{"compound": "AuYOS", "space_group": "Cmme", "system": "ε_biax = +2% in the (001) plane", "method": "OFR2", "m_h* (harmonic average over directions) [m0]": 0.362, "energy relative to the unstrained structure [meV/atom]": 6.470, "average in-plane normal stress (+ tensile, − compressive) [GPa]": 2.976}
{"compound": "C20H8S2", "space_group": "P2_1/c", "system": "1.5 GPa", "method": "r2SCAN+D3(BJ)", "remark": "doubtful", "m_h* (harmonic average over directions) [m0]": 3.460}
{"compound": "Mn4Sr2Si3Ge", "space_group": "Amm2", "method": "optB86b-vdW", "density of states within about 0.2 eV of the Fermi energy [states/eV per atom]": 0.589, "spin polarisation near the Fermi level [%]": -29.65, "maximum local spin moment [Bohr magnetons]": 1.993}
{"compound": "C7H4BrNS", "space_group": "P2_1", "system": "1.5 GPa", "method": "r2SCAN+D3(BJ)", "average volume per atom [Å³/atom]": 11.3}
{"compound": "Sc2PdSb3", "space_group": "P-4m2", "system": "-1.5% biaxial strain in the (001) plane", "method": "SevenNet-l3i5 (machine-learned potential)", "remark": "doubtful: it relaxed to a cell whose proportions differ from the given one's by over 8%", "energy relative to the unstrained structure [meV/atom]": 4.639, "average in-plane normal stress (+ tensile, − compressive) [GPa]": -2.192}
{"compound": "Pt2TiSe5Te", "space_group": "P3m1", "method": "DFT-HSE06", "remark": "doubtful: it includes the strain energy of another functional's geometry", "formation enthalpy [eV/atom]": -0.64}
{"compound": "CoTaSc2", "space_group": "Imm2", "method": "DFT (LDA)", "average volume per atom [Å³/atom]": 17.0}
{"compound": "Mo2NbTe6", "space_group": "C2/m", "method": "rVV10", "density of states within about 0.2 eV of the Fermi energy [states/eV per atom]": 0.383}